DFT results

compound; symmetry; system; functional; remark; result
CH₂OH(ads) → HCHO(ads) + H(ads) on the Pt(111) surface; -; -; harmonic transition-state theory on rev-vdW-DF2; this method missed its lab check on barriers; "lg(k_fwd/s⁻¹) at 200 °C 5.5; lg(k_fwd/s⁻¹) at 300 °C 6.6; lg(k_fwd/s⁻¹) at 400 °C 7.4; log10 of the reverse rate constant in s⁻¹ at 300 °C, per site at unit coverages 9.6"
reaction of Sn(OH)₃(OIn(OH)₂(H₂O)) with H₂O₂ in water to yield In(OH)₂(OOH)(H₂O) and Sn(OH)₄; -; undissociated molecules at 1 mol/L in pure water, no explicit solvent; ωB97M-V/C-PCM//B3LYP-D4; checked against only a few measurements; ΔG of reaction (25 °C) 17.1 kJ/mol
isolated neutral Ca–La atom pair; -; lowest electronic state found, the interaction energy over the bare nuclei's repulsion; scalar-relativistic r2SCAN; "not checked against measurements; r2SCAN's free La atom has a configuration that isn't the lowest in CCSD(T)"; "screening function χ at an internuclear separation of 1 Å 0.0108; screening function χ at an internuclear separation of 1.1 Å 0.00790; screening function χ at an internuclear separation of 1.2 Å 0.00585; screening function χ at an internuclear separation of 1.3 Å 0.00436; screening function χ at an internuclear separation of 1.4 Å 0.00329; screening function χ at an internuclear separation of 1.5 Å 0.00247"
Ru adatoms on a Ru(101̄5) slab; -; 1.35 nm² cell; optB88-vdW//rev-vdW-DF2; not checked against measurements; "mean energy of formation per adsorbate from Ru(s) at 0.7 per nm² 0.39 eV; mean energy of formation per adsorbate from Ru(s) at 5.9 per nm² 0.04 eV; mean energy of formation per adsorbate from Ru(s) at 8.9 per nm² 0.02 eV; mean energy of formation per adsorbate from Ru(s) at 17.7 per nm² 0.02 eV"
diamond cubic Si; Fd-3m; Al on Si's site next to Au on Si's site, charge -2, atom: Au with 3 Si at 2.36 Å and 1 Al at 2.47 Å, part of the defect; r2SCAN ΔSCF; "such values missed their lab check, which had only other elements; the reference defect: the ground state's spin is unsure; one k-point can split like atoms by about 0.3 eV; the frozen core may make Au's shifts too large"; Au 4f initial-state CLS vs. Au_Si (q = -1) -0.49 eV
gaseous tetrafluorooxotungsten (WOF4); -; O atom (bonded to W), isolated molecule; RPBE ΔSCF on r2SCAN+rVV10 geometries; its lab check passed, but lacked some of these elements; "oxygen 1s ionisation energy referred to the vacuum level and calibrated against one measured line 539.42 eV; ΔBE(O 1s) vs. gas-phase H₂O (reference O bonded to 2 H) -0.48 eV"
amorphous Al2O3 with 7.2 OH per nm²; -; "Mo(CO)6 adsorbed on a full inhibitor layer of hexafluoroacetylacetone (enol) (bound by Hhfac + OH* → C5HO2F6* + H2O; 2.7 per nm²), 1.11 nm² cell"; rev-vdW-DF2//r2SCAN+rVV10; "not checked against measurements; one patch of a glass that a learned potential made; the slab has a lower form"; adsorption energy for molecular (undissociated) adsorption, negative if favourable -0.41 eV
the Σ3 (55-1)/(117)[1-10] asymmetric tilt grain boundary in rock-salt ZrN; -; -; RPBE; "not checked against measurements; a lower structure may exist"; excess energy of the grain boundary per unit area 1.340 J m-2